First-principles data

With r²SCAN with HSE06 band edges, we obtain for Ge on Mg's site in Ag2MgGeS4 (I-4) (remark: further charges may be stable) a trap level Et − Ev (2+/+) of 1.06 eV, a trap depth Ec − Et (2+/+) of 1.36 eV, a trap level Et − Ev (+/0) of 1.10 eV and a trap depth Ec − Et (+/0) of 1.33 eV. Calculations on an oxygen-on-nitrogen antisite defect in Zn2GaO2N (No. 36) with DD-RSH-CAM yield a trap level Et − Ev (+/0) of 3.50 eV and a trap depth Ec − Et (+/0) of 0.03 eV. Calculations on a vacancy of Zr next to interstitial H in HfZrO4 (Pc) (an ordered alloy) with HSE06 hybrid DFT yield a trap level Et − Ev (-/3-) of 1.68 eV and a trap depth Ec − Et (-/3-) of 3.90 eV. With HSE06 hybrid DFT, we obtain for Al on Zn's site in AgZn2InS4 (I-42m) a trap level Et − Ev (+/0) of 2.15 eV and a trap depth Ec − Et (+/0) of 0.03 eV. Calculations on a promethium-on-sodium substitution in Na2SiO2(OH)2·4H2O (No. 2) with HSE06 hybrid DFT (remark: further charges may be stable; 4f levels left out) yield a trap level Et − Ev (2+/0) of 3.98 eV and a trap depth Ec − Et (2+/0) of 2.43 eV. With HSE06 hybrid DFT, we obtain for a monovacancy neighboring oxygen at an interstitial site in diamond-cubic germanium (No. 227) a trap level Et − Ev (0/-) of 0.30 eV, a trap depth Ec − Et (0/-) of 0.45 eV, a trap level Et − Ev (-/2-) of 0.58 eV and a trap depth Ec − Et (-/2-) of 0.17 eV. Calculations on a carbon-on-oxygen substitution in potassium beryllium phosphate (KBePO4) (No. 33) (4a (0.01, 0.59, 0.01)) with DD-RSH-CAM yield a trap level Et − Ev (2+/+) of 3.54 eV, a trap depth Ec − Et (2+/+) of 6.60 eV, a trap level Et − Ev (+/0) of 6.19 eV, a trap depth Ec − Et (+/0) of 3.95 eV, a trap level Et − Ev (0/-) of 6.38 eV and a trap depth Ec − Et (0/-) of 3.75 eV. With r²SCAN with HSE06 band edges, we obtain for O vacancy in Sr3CaHf4O12 (Pm) (site 1b at 0.07 0.5 0.51) (remark: further charges may be stable) a trap level Et − Ev (2+/+) of 3.58 eV, a trap depth Ec − Et (2+/+) of 2.33 eV, a trap level Et − Ev (+/0) of 4.54 eV and a trap depth Ec − Et (+/0) of 1.37 eV. Calculations on substitutional phosphorus neighboring a native carbon interstitial in carbon (C) (No. 227) with HSE06 hybrid DFT (remark: P_C–C_i(+1) is lower with its parts further apart) yield a trap level Et − Ev (2+/+) of 0.04 eV and a trap depth Ec − Et (2+/+) of 5.26 eV. With r²SCAN+rVV10 with HSE06 band edges, we obtain for hydrogen at an interstitial site in KNdS2 (No. 166) (remark: 4f levels left out) a trap level Et − Ev (+/-) of 2.04 eV and a trap depth Ec − Et (+/-) of 1.08 eV. Calculations on a sulfur-on-oxygen substitution in Te4O9 (No. 148) (18f site, fractional coordinates 0.03, 0.18, 0.9) with r²SCAN+rVV10 with HSE06 band edges (remark: further charges may be stable) yield a trap level Et − Ev (4+/0) of 1.31 eV and a trap depth Ec − Et (4+/0) of 2.26 eV. Calculations on a germanium-on-zirconium substitution neighboring a tantalum-on-zirconium substitution in monoclinic zirconia (No. 14) with r2SCAN meta-GGA yield a trap level Et − Ev (2+/+) of -0.26 eV and a trap level Et − Ev (+/-) of 2.91 eV. With r²SCAN+rVV10 with HSE06 band edges, we obtain for hydrogen at an interstitial site in lead sesquioxide (Pb2O3) (No. 148) (remark: further charges may be stable) a trap level Et − Ev (+/-) of 1.60 eV and a trap depth Ec − Et (+/-) of 0.68 eV. Calculations on an antimony-on-indium antisite defect in ordered In0.25Al0.75Sb (No. 215) with r²SCAN+rVV10 with HSE06 band edges (remark: further charges may be stable) yield a trap level Et − Ev (2+/+) of 0.46 eV, a trap depth Ec − Et (2+/+) of 1.04 eV, a trap level Et − Ev (+/0) of 0.86 eV and a trap depth Ec − Et (+/0) of 0.65 eV. With r²SCAN with HSE06 band edges, we obtain for a native sulfur interstitial in low-temperature Ag7PS6 argyrodite (remark: further charges may be stable) a trap level Et − Ev (+/0) of 0.83 eV, a trap depth Ec − Et (+/0) of 1.14 eV, a trap level Et − Ev (0/2-) of 1.91 eV and a trap depth Ec − Et (0/2-) of 0.05 eV. With r²SCAN+rVV10 with HSE06 band edges, we obtain for S vacancy in ZnIn2Se2S2 (P1) (site 1a at 0.62 0.09 0.75) a trap level Et − Ev (2+/0) of 0.55 eV and a trap depth Ec − Et (2+/0) of 1.64 eV.